Computed values

## Mn2FeCo3Ni6 (Pmm2, #25)
WC results
density of states within about 0.4 eV of the Fermi level: 1.121 states/eV per atom
spin polarisation near the Fermi level: -12.94 %
largest spin moment on one atom: 3.029 μB

## TaMoN (P4/nmm)
revPBE results
density of states within about 0.4 eV of the Fermi level: 0.280 states/eV per atom

## Si5Ge2Sn3 (R3m, #160)
PBEsol results
density of states within about 0.4 eV of the Fermi level: 0.089 states/eV per atom

## Mo2VReS8 (Pmm2, #25)
SCAN results
density of states within about 0.4 eV of the Fermi level: 0.392 states/eV per atom

## purple plague (Al2Au), Pd_Au center, substituted fraction x = 1/8
PBEsol results
density of states within about 0.4 eV of the Fermi level: 0.312 states/eV per atom

## NbSn3S8, free-standing 2D crystal
PBE results
remark: doubtful
density of states within about 0.4 eV of the Fermi level: 0.274 states/eV per atom

## TiNbGe4 (F222, #22)
PBEsol results
density of states within about 0.4 eV of the Fermi level: 0.364 states/eV per atom

## Te (Pm-3m)
LAK results
density of states within about 0.4 eV of the Fermi level: 0.590 states/eV per atom

## Sr3HfTaNbO9 (Amm2)
PBE results
density of states within about 0.4 eV of the Fermi level: 0.189 states/eV per atom

## 1T-TaS2
r2SCAN results
density of states within about 0.4 eV of the Fermi level: 0.468 states/eV per atom

## LiCoO2 (P4/mmm, #123), F_O center (next to 2 Co and 4 Li), 25% F substitution
LDA results
density of states within about 0.4 eV of the Fermi level: 0.740 states/eV per atom
spin polarisation near the Fermi level: -57.20 %
net spin moment of the cell: 3 μB
largest spin moment on one atom: 1.688 μB

## Mn2AlB2 MAB phase (Cmmm, #65), Co_Mn center, substituted fraction x = 1/10
PBEsol results
density of states within about 0.4 eV of the Fermi level: 0.572 states/eV per atom
spin polarisation near the Fermi level: 4.51 %
net spin moment of the cell: 3.339 μB
largest spin moment on one atom: 0.706 μB

## NiSb2 (Pnnm, #58), Bi_Sb center, substituted fraction x = 1/16
revPBE results
density of states within about 0.4 eV of the Fermi level: 0.456 states/eV per atom

## fluorite-type CoSi2 (Fm-3m, #225), Co_Si^{×} center, supercell size: 48 atoms
PBE results
density of states within about 0.4 eV of the Fermi level: 0.432 states/eV per atom
spin polarisation near the Fermi level: -2.29 %
net spin moment of the cell: 1.605 μB
largest spin moment on one atom: 1.136 μB

## WV3O8 (Pmm2, #25), N_O center (site 5 of 6), 12.5% N substitution
SCAN results
density of states within about 0.4 eV of the Fermi level: 0.274 states/eV per atom
spin polarisation near the Fermi level: 83.76 %
net spin moment of the cell: 3.98 μB
largest spin moment on one atom: 1.392 μB

## hexagonal TaB2
LDA results
density of states within about 0.4 eV of the Fermi level: 0.298 states/eV per atom

## 211 MAX phase Nb2CAl, V_Nb^{×} center, supercell size: 32 atoms
r2SCAN results
density of states within about 0.4 eV of the Fermi level: 0.368 states/eV per atom

## Pt3Ni5Si8 (Pm, #6), Mn_Ni center (site 5 of 5), substituted fraction x = 1/10
PBE results
density of states within about 0.4 eV of the Fermi level: 0.312 states/eV per atom

## Ti2SiGe (Pmmm, #47), V_Ge^{×} center, supercell size: 32 atoms
PBE results
density of states within about 0.4 eV of the Fermi level: 0.696 states/eV per atom

## ZrN (Immm)
WC results
density of states within about 0.4 eV of the Fermi level: 0.325 states/eV per atom

## Zr3CN2 (P-3m1, #164)
PBEsol results
density of states within about 0.4 eV of the Fermi level: 0.304 states/eV per atom

## TlIn (R-3m, #166)
PBE results
density of states within about 0.4 eV of the Fermi level: 0.529 states/eV per atom

## Y3TiO6 (R3, #146)
PBE results
remark: doubtful
density of states within about 0.4 eV of the Fermi level: 0.337 states/eV per atom

## Cu2TlTe2 (I4/mmm, #139)
r2SCAN results
density of states within about 0.4 eV of the Fermi level: 0.365 states/eV per atom

## AlB2-type YB2
PBEsol results
density of states within about 0.4 eV of the Fermi level: 0.343 states/eV per atom

## Ti3Nb3Al2C4 (P-3m1, #164), Sc_Nb center (3-fold site), 11.1% Sc substitution
PBE results
density of states within about 0.4 eV of the Fermi level: 0.352 states/eV per atom

## ZrTa2Si6 (C222)
LDA+SOC results
density of states within about 0.4 eV of the Fermi level: 0.245 states/eV per atom

## TaPt3S2Se6 (Pm, #6), V_Pt^{×} center (next to 2 S and 4 Se), supercell size: 36 atoms
PBE+rVV10L results
density of states within about 0.4 eV of the Fermi level: 0.349 states/eV per atom

## CoNiSi2 (Pmn2_1, #31), Zn_Ni center, 25% Zn substitution
r2SCAN results
density of states within about 0.4 eV of the Fermi level: 0.306 states/eV per atom

## Ni11Ge2Te4 (P4mm, #99)
LDA results
density of states within about 0.4 eV of the Fermi level: 0.667 states/eV per atom

## TaPbS2 (P6_3/mmc, #194), V_S^{×} center, supercell size: 32 atoms
PBEsol results
remark: doubtful
density of states within about 0.4 eV of the Fermi level: 0.342 states/eV per atom

## Co2Pd (I4/mmm, #139)
PBE results
density of states within about 0.4 eV of the Fermi level: 1.056 states/eV per atom
spin polarisation near the Fermi level: -65.75 %
largest spin moment on one atom: 1.777 μB